hydrogenated amorphous silicon carbonitride (a-SiCN:H, 39 at.% H, Si36N22C28H54 cell), reaction Si-H + H2 → Si-H + H2 of one molecule with one Si-H bond, at one 1.49 Å bond picked as typical, with the attacked Si bonded to 1 H, 1 N and 2 C, and the leaving H to 1 Si, at the transition state by r²SCAN+rVV10 (remark: the glass is a bond-switching model; other bonds change too) => imaginary wavenumber ν̃‡ with the spectator glass atoms fixed 1313 cm-1, distance between the attacked Si and the leaving H 1.76 Å, r(Si_attacked–H_mol) for the molecule's attacking atom 1.75 Å, d(H_attacking–H_transferred) 1.11 Å, leaving-H to transferred-H distance 1.01 Å